Simulation summary

Crystal; Symmetry; Case; Method; Remark; Result
γ''-NbNi₃; -; -; GGA-PBE; -; "density of states within about 0.2 eV of the Fermi energy 0.437 states/eV per atom; ⟨vF⟩ 3.889 10⁵ m/s"
CoMnSi; Pnma, No. 62; (001) facet, 6.8 Å thick film; GGA-PBEsol; -; "density of states within about 0.2 eV of the Fermi energy 0.875 states/eV per atom; spin polarization near the Fermi level -55.65 %; maximum atom-resolved spin moment 3.255 μB"
L12 Ag₃Mg; -; (111) facet, 4.7 Å thick film; GGA-PBEsol; -; density of states within about 0.2 eV of the Fermi energy 0.378 states/eV per atom
NiW₂; I4/mmm, No. 139; (101) facet, 8.9 Å thick film; RPBE; -; density of states within about 0.2 eV of the Fermi energy 0.825 states/eV per atom
WTe2; Pmn21; sheet, 2 layers; PBE+D3(BJ); -; density of states within about 0.2 eV of the Fermi energy 0.192 states/eV per atom
VMnO₄; -; (100) slab, t_film ≈ 10 Å, surface ∥ parent {110}_tet, S replacing the outermost O; GGA-PBE; -; "density of states within about 0.2 eV of the Fermi energy 0.270 states/eV per atom; spin polarization near the Fermi level 64.16 %; maximum atom-resolved spin moment 3.577 μB"
FeCo; -; (110) slab, thickness of about 8 Å, with substitution of the outermost Fe by Al; r²SCAN; -; "density of states within about 0.2 eV of the Fermi energy 0.313 states/eV per atom; spin polarization near the Fermi level 1.38 %; maximum atom-resolved spin moment 2.981 μB"
W₂NbHfC₃; R3m, No. 160; (112̄0) facet, 6.3 Å thick film; r²SCAN; -; density of states within about 0.2 eV of the Fermi energy 0.511 states/eV per atom
Zr₃ScSi₄; Imm2, No. 44; (100) facet, 5.7 Å thick film; LDA; -; density of states within about 0.2 eV of the Fermi energy 0.757 states/eV per atom
NbBiCl; P3m1; sheet, 3 layers; rev-vdW-DF2; -; density of states within about 0.2 eV of the Fermi energy 0.588 states/eV per atom
Mo₂W₃; C2/m, No. 12; (100) facet, 10.6 Å thick film; vdW-DF-cx; -; density of states within about 0.2 eV of the Fermi energy 0.712 states/eV per atom
MnP-type nickel monosilicide; -; (100) facet, 15.3 Å thick film; GGA-PBEsol; -; density of states within about 0.2 eV of the Fermi energy 0.401 states/eV per atom
TiHfSi₄; Amm2, No. 38; (010) facet, 3.6 Å thick film; GGA-PBEsol; -; density of states within about 0.2 eV of the Fermi energy 0.970 states/eV per atom
PdPtF6; R-3; -; r²SCAN; -; density of states within about 0.2 eV of the Fermi energy 1.060 states/eV per atom
tin monophosphide; I4mm, No. 107; (100) facet, 7.6 Å thick film; GGA-PBEsol; -; density of states within about 0.2 eV of the Fermi energy 0.443 states/eV per atom
Al₂Cu₃; C2/m, No. 12; (001) facet, 5.2 Å thick film; r²SCAN; -; density of states within about 0.2 eV of the Fermi energy 0.322 states/eV per atom
NbGa3; I4/mmm; (100) surface, 3.8 Å film; GGA-PBE; -; density of states within about 0.2 eV of the Fermi energy 0.841 states/eV per atom
WTaS₄; Pm, No. 6; -; r2SCAN+D3(BJ); -; density of states within about 0.2 eV of the Fermi energy 0.361 states/eV per atom
RuIr; P4/mmm; -; LDA; -; "density of states within about 0.2 eV of the Fermi energy 0.937 states/eV per atom; ⟨vF⟩ 6.688 10⁵ m/s"
SnCuAg₂; Pmn2₁, No. 31; (100) facet, 9.2 Å thick film; WC; -; density of states within about 0.2 eV of the Fermi energy 0.248 states/eV per atom
InCuAgPd; P3m1, No. 156; -; PW91; -; "density of states within about 0.2 eV of the Fermi energy 0.335 states/eV per atom; ⟨vF⟩ 8.464 10⁵ m/s"
GaAu; -; (001) slab, thickness of about 9 Å, with substitution of the outermost Ga by In; GGA-PBEsol; doubtful; density of states within about 0.2 eV of the Fermi energy 0.383 states/eV per atom
Ir₂Co; P3̄m1, No. 164; -; RPBE; -; "density of states within about 0.2 eV of the Fermi energy 1.060 states/eV per atom; ⟨vF⟩ 4.655 10⁵ m/s; spin polarization near the Fermi level -16.00 %; maximum atom-resolved spin moment 1.470 μB"
NbTiN₂; I4₁/amd, No. 141; (001) facet, 4.3 Å thick film; r²SCAN; -; density of states within about 0.2 eV of the Fermi energy 0.609 states/eV per atom
Co₂Rh₂Ru; I4/mmm, No. 139; -; GGA-PBEsol; -; "density of states within about 0.2 eV of the Fermi energy 1.136 states/eV per atom; spin polarization near the Fermi level -20.53 %; maximum atom-resolved spin moment 1.778 μB"
RhRu₂; Cmcm, No. 63; (001) facet, 4.3 Å thick film; r²SCAN; -; density of states within about 0.2 eV of the Fermi energy 1.351 states/eV per atom
CdLa; -; (110) slab, thickness t ≈ 11 Å; AM05; -; density of states within about 0.2 eV of the Fermi energy 1.067 states/eV per atom
NiLaSi; I4₁md, No. 109; (110) facet, 7.3 Å thick film; LDA; -; density of states within about 0.2 eV of the Fermi energy 0.682 states/eV per atom
Co2GaAl; P4/mmm; (110) surface, 6.0 Å film; GGA-PBEsol; -; density of states within about 0.2 eV of the Fermi energy 0.872 states/eV per atom
ZrAl3; -; (100) film, about 8 Å thick, with Ag for the outermost Al; GGA-PBE; -; density of states within about 0.2 eV of the Fermi energy 0.735 states/eV per atom
Zr2TiN3; P-3m1; (10-10) surface, 5.5 Å film; GGA-PBEsol; -; density of states within about 0.2 eV of the Fermi energy 0.593 states/eV per atom
AlNiCo; P3m1, No. 156; (112̄0) facet, 3.9 Å thick film; GGA-PBEsol; -; "density of states within about 0.2 eV of the Fermi energy 1.304 states/eV per atom; spin polarization near the Fermi level -44.98 %; maximum atom-resolved spin moment 1.552 μB"